- Al substituting for Ru at the Σ5 (210)[001] symmetric tilt grain boundary in CsCl-type RuAl, 0.84 solute atoms per nm²: r2SCAN meta-GGA minimum Al–Ru separation 2.47 angstrom, nearest-neighbour Al–Al spacing (minimum) 2.55 angstrom, expansion normal to the boundary relative to the clean boundary -0.02 angstrom
- SiO2 in P3121, #152, alpha-quartz form, pure shear stress on (01-11) along [-12-1-3], cell otherwise relaxed: r2SCAN meta-GGA (remark: the indices depend on the axes' setting, which may be turned 180° about c from the usual one) minimum optical phonon frequency at Γ (42% shear strain, imaginary shown as negative) 4.95 THz
- the reaction SiHF2* → SiHF* + F* on Si-terminated C49-TiSi2(021) (axes a < c < b): harmonic transition-state theory on optB88-vdW//rev-vdW-DF2 (remark: the same calculation in rev-vdW-DF2 missed its lab check on barriers) log10 of the forward rate constant in s⁻¹ at 200 °C 4.9, log10 of the forward rate constant in s⁻¹ at 300 °C 6.3, log10 of the forward rate constant in s⁻¹ at 400 °C 7.3, log₁₀(k_−1/s⁻¹), reverse step, per site with θ = 1 for each reacting adsorbate, T = 300 °C 7.4
- CHOH adsorbed on Rh(111) with a precoverage of 9.9 CO nm⁻², 1.01 nm² of surface per periodic cell: r2SCAN+rVV10//rev-vdW-DF2 (remark: the same calculation in rev-vdW-DF2 missed its lab check on clean surfaces; the slab's lower magnetic state isn't used) ΔEf (vs. CH4(g), H2O(g), H2(g)) 1.28 eV, adsorption energy penalty vs. the clean surface (positive = weaker binding) 0.01 eV
- bare copper(111), reaction [C2H3O2]* + Hf(NMe2)4 → NMe2* + [C2H3O2]Hf(NMe2)3* (Hf(NMe2)4 = tetrakis(dimethylamido)hafnium) at a full inhibitor layer of acetic acid (bound by AcOH → C2H3O2* + ½ H2; 6.7 per nm²), cell footprint 1.48 nm²: optB88-vdW//r2SCAN+rVV10 (remark: not checked against measurements; a lower path may exist; from a constrained structure, not a true saddle) saddle-point energy relative to the isolated reactants 1.93 eV, surface reaction barrier starting from the adsorbed state 2.68 eV
- C11b WSi2 with C substituted on Si sites at the (112)[1-10] symmetric tilt grain boundary, Si-site substitution at the site of greatest compression, GB area per solute 0.82 nm²: r2SCAN meta-GGA (remark: not checked against measurements) bulk-to-segregation-site energy difference for the solute, substitutional in bulk WSi2 as reference (negative = exothermic segregation) -0.48 eV
- dicobalt hexacarbonyl tert-butylacetylene adsorbed on bare monoclinic ZrO2(-111), 0.75 intact molecules per nm²: RPBE-D3//r2SCAN+rVV10 (remark: not checked against measurements; at best metastable, as a reacted form is lower in r2SCAN+rVV10) binding energy to the surface (negative if bound) -0.83 eV
- theta-CuAl2 in I4/mcm, (101) top surface, current in that plane and perpendicular to [11-1], single crystal with fully diffuse surfaces: r2SCAN + a Boltzmann size-effect model (remark: not checked against measurements; its bulk resistivity comes from a calculation that missed its lab check) resistivity of a 5 nm wide square wire at 295 K 20.2 μΩ-cm, resistivity of a 10 nm wide square wire at 295 K 13.0 μΩ-cm, resistivity of a 20 nm wide square wire at 295 K 9.26 μΩ-cm
- NH2NH on Ru(0001) with preadsorbed ethylbenzene (1.3 molecules/nm²), 1.59 nm² cell, PhEt: ethylbenzene: optB88-vdW//rev-vdW-DF2 (remark: the same calculation in rev-vdW-DF2 missed its lab check on clean surfaces) formation energy with NH3(g) and H2(g) as reference states 0.39 eV
- SiO2/Si(001) stack (structure 2), Si atom (bonded to 4 Si at 2.35 to 2.51 Å; 4.2 Å from the defect's centre; 6.7 Å into the Si from the interface) at interstitial H (charge -1; 9.1 Å into the Si from the interface) in a stack: PBEsol ΔSCF on HSE06 geometries (remark: atoms' shifts narrowly missed their lab check; one small model of the interface; the frozen core made Si's shifts 12% too large in test molecules) Si 2p XPS chemical shift from the mean binding energy inside the defect-free silicon -0.69 eV, initial-state Si 2p CLS vs. the mean line of the defect-free Si interior -0.61 eV, Si 2p XPS shift, screening part (ref. average peak position inside defect-free silicon) -0.08 eV
- Ge–H bond oxidation in GeH(GeH3)2-H (germanium cluster model) by aqueous Cl2, 3 further explicit waters, etchant at 1 mol/L: ωB97M-V/SMD//B3LYP-D4 (remark: this method missed its lab check) reactant complex (RC) electronic energy relative to infinitely separated reactants -9.4 kJ/mol, electronic energy of the product complex relative to the isolated reactants -351.6 kJ/mol
- AlN (wurtzite), O content 6.25% of anion sites, compensating cation vacancies 2.08% of cation sites, (0001)-oriented film, 0% biaxial strain, Al47N45O3 supercell: r2SCAN+rVV10 (remark: this method missed its lab check) electronic dielectric constant in the basal plane 4.09, out-of-plane optical dielectric constant (parallel to c) 4.26